{"compound": "VNi3Te4", "space_group": "P-43m", "method": "r2SCAN meta-GGA", "formation energy [eV per atom]": -0.3}
{"compound": "ZrSrP2", "space_group": "R-3m", "method": "r2SCAN meta-GGA", "formation energy [eV per atom]": -1.4}
{"compound": "Cs3PbZn2F9", "space_group": "P-3m1", "method": "r2SCAN meta-GGA", "formation energy [eV per atom]": -2.8}
{"compound": "BiMgNa", "space_group": "P4/nmm", "method": "r²SCAN+rVV10", "formation energy [eV per atom]": -0.5}
{"compound": "Cs4Sb2Se5", "space_group": "Cm", "method": "r²SCAN+rVV10", "formation energy [eV per atom]": -1.0}
{"compound": "Au4Cu15Pt", "space_group": "P4/mmm", "method": "r2SCAN meta-GGA", "formation energy [eV per atom]": -0.1}
{"compound": "CaCo6Sb4", "space_group": "P-6m2", "method": "r2SCAN meta-GGA", "formation energy [eV per atom]": 0.0}
{"compound": "Hg3VTe2F6", "space_group": "C2/m", "method": "r²SCAN+U", "formation energy [eV per atom]": -1.8}
{"compound": "ScNi2P2", "space_group": "I4/mmm", "method": "r2SCAN meta-GGA", "formation energy [eV per atom]": -1.0}
{"compound": "CdPb2SrF8", "space_group": "Pmmm", "method": "r2SCAN meta-GGA", "formation energy [eV per atom]": -3.0}
{"compound": "In2AuZr3", "space_group": "P4/mmm", "method": "r2SCAN meta-GGA", "formation energy [eV per atom]": -0.5}
{"compound": "Ti5Si2Sb", "space_group": "I4/mcm", "method": "r2SCAN meta-GGA", "formation energy [eV per atom]": -0.7}
{"compound": "Al5Ag5Sr2", "space_group": "Amm2", "method": "r2SCAN meta-GGA", "formation energy [eV per atom]": -0.3}
{"compound": "Mn3Rb2Se4", "space_group": "Ibam", "method": "r²SCAN+rVV10", "formation energy [eV per atom]": -1.2}
{"compound": "Ag2Pd3Y2", "space_group": "C2/m", "method": "r2SCAN meta-GGA", "formation energy [eV per atom]": -0.6}
{"compound": "CuAuF4", "space_group": "P-1", "method": "r2SCAN meta-GGA", "formation energy [eV per atom]": -1.3}
{"compound": "MnTb7Br12", "space_group": "R-3", "method": "r²SCAN+rVV10", "formation energy [eV per atom]": -1.7}
{"compound": "Pd4SrSi4", "space_group": "P4_2/nmc", "method": "r2SCAN meta-GGA", "formation energy [eV per atom]": -0.6}
{"compound": "C17H12ClN3O5", "space_group": "P-1", "method": "r²SCAN+rVV10", "formation energy [eV per atom]": -0.1}
{"compound": "Ba6Sb2NSe", "space_group": "P2_1/c", "method": "r²SCAN+rVV10", "formation energy [eV per atom]": -1.3}
{"compound": "PdNi3TiZrHfAs4", "space_group": "Pm", "method": "r2SCAN meta-GGA", "formation energy [eV per atom]": -0.8}
{"compound": "C4H4CuN4O6", "space_group": "Pmna", "method": "r²SCAN+rVV10", "formation energy [eV per atom]": -0.2}
{"compound": "InRhFeTi", "space_group": "F-43m", "method": "r2SCAN meta-GGA", "formation energy [eV per atom]": -0.4}
{"compound": "AmRa2K3O6", "space_group": "C2/m", "method": "r2SCAN meta-GGA", "formation energy [eV per atom]": -2.3}